DFT results

A (010) slab of orthorhombic tungsten molybdenum silicide W2MoSi6 [Immm, #71] (film thickness 7.9 Å) was studied in PET-OMAD-S (machine-learned potential), where its surface energy equals 2.46 J/m².
Within PBEsol0, monoclinic magnesium cadmium copper oxide Mg4CdCuO6 [P2/m, #10] (remark: doubtful) is found to have a calculated max. energy gap near E_F of 3.617 eV.